formula  symmetry  method  result
tetragonal Sr4MgO5  I4/mmm, #139  HSE06  density 4.734 g/cm³; average distance from each atom to its closest neighbor 2.343 Å; a 3.583 Å; lattice parameter c 24.85 Å; average O-site bond length (6 nearest neighbors) 2.519 Å
monoclinic SrCa2YTe4  P2/m, #10  AM05  DOS within ~0.2 eV of E_F 0.313 states/eV per atom
tetragonal Fe2AuPdNi4  P4/mmm, #123  HSE03  magnetization M 1.31 μB per atom
trigonal Zn5HgS4Se2  P3m1, #156  r2SCAN  mean atomic volume 21.6 Å3/atom